First-principles data

Compound  Space group  Method  Remark  Result
orthorhombic NiBaSi  No. 64  DFT-r2SCAN  -  ε$_1$ at 633 nm -1.1; ε$_2$ at 633 nm 11
monoclinic Ga$_4$Ag$_8$Mg  No. 12  DFT-r2SCAN  -  N_4d(E$_F$) of Ag in states/(eV·Ag atom) 0.053; N_4s(E$_F$) of Ga in states/(eV·Ga atom) 0.11; N_4p(E$_F$) of Ga in states/(eV·Ga atom) 0.45
rhombohedral ZrU$_3$Tl$_3$S$_8$  No. 166  r2SCAN+rVV10  -  per-atom electron population of the occupied Tl(6s) states 1.9; occupied Tl 6s band center relative to the Fermi level -5.81 eV; per-atom electron population of the occupied Tl(6p) states 0.9; per-atom electron population of the occupied U(6d) states 2.2; per-atom electron population of the occupied U(5f) states 3.0; occupied U 5f band center relative to the Fermi level -0.96 eV
Mn3TiSe6  R3  DFT-r2SCAN  -  N_3d(E$_F$) of Mn in states/(eV·Mn atom) 0.22; N_3d(E$_F$) of Ti in states/(eV·Ti atom) 0.57; N_4p(E$_F$) of Se in states/(eV·Se atom) 0.36
tetragonal Al$_3$Au$_4$MgCa$_2$  No. 115  DFT-r2SCAN  metallic, and in good metals electrons carry most of the heat  Pugh ratio (K/G) 4.54; longitudinal speed of sound 3.64 km s⁻¹; sound velocity v$_T$ (shear mode) 1.50 km s⁻¹; average acoustic velocity 1.70 km s⁻¹; characteristic Debye temperature Θ 184 K; minimal lattice thermal conductivity (k$_{min}$) 0.49 W/(m·K)
Rb3Sc3TiSe8  R-3m  r2SCAN+rVV10  -  energy offset between the first and second valence bands 0.00 eV
monoclinic MnCeLi$_2$Cl$_8$  No. 10  DFT-HSE06  -  calculated bandgap 1.52 eV
C8H8HoNO9  P-1  r2SCAN+rVV10  -  mean N Bader volume 13.4 Å^3; mean H Bader volume 3.5 Å^3; mean Ho Bader volume 12.5 Å^3; mean C Bader volume 7.8 Å^3; mean O Bader volume 16.1 Å^3
Li2YBiTe4  P2/m  r2SCAN+rVV10  -  per-atom electron population of the occupied Te(5p) states 4.7; occupied Te 5p band center relative to the valence band maximum -1.89 eV
Ba3Ge2Te6  I4/mmm  r2SCAN+rVV10  -  reflectance dip wavelength 610 nm; reflectance at the dip minimum 20 %
rhombohedral BiCsSeS  No. 160  r2SCAN+rVV10  -  energy above the convex hull 3 meV/atom; E$_{coh}$ 3.20 eV/atom; crystal density 5.92 g/cm^3; spin-orbit-corrected formation energy per atom -0.845 eV/atom
monoclinic BiY$_4$Sb$_2$Se  No. 10  r2SCAN+rVV10  -  volume-normalised absorption cross-section of a small spherical particle in water over 400–700 nm 12 μm²/μm³; volume-normalised absorption cross-section of a small spherical particle in water over 700–1350 nm 6.2 μm²/μm³